tetragonal LaYPt4Sn4 [No. 99] / r2SCAN (remark: doubtful: it includes the strain energy of another functional's geometry) / formation energy from the elements -0.93 eV atom⁻¹
orthorhombic SnGeSe2 [No. 36] / rev-vdW-DF2 / formation energy from the elements -0.34 eV atom⁻¹
LaFeSi [P4/nmm] / PBE / density of electronic states g(E) within roughly 0.2 eV on either side of the Fermi level 0.922 states/eV per atom
BiSbSTe2 [Pm] / PBEsol / atomic volume 30.6 Å³/atom